Simulation summary

Task: estimate the PBEsol+D3(BJ) result for the (110) face of SnAu (P4/mmm) (14.6 Å thick film).
Answer: DOS within ~0.2 eV of EF 0.421 states/eV per atom

Task: estimate the MACE-MPA-0 (machine-learned potential) result for Mo3Ti2Si3 (Ibam).
Answer: min. optical phonon freq. at Γ (imag. as negative) 111.0 cm-1

Q: What does WC give for InAuPtY (F-43m)?
A: The DOS within ~0.4 eV of EF is 0.465 states/eV per atom.

Task: estimate the DFT-PBEsol result for N on the O site (NO) (site 1 of 3) in Al3Ga2O8 (C2/m) (1 out of 16).
Answer: substitutional energy 5.38 eV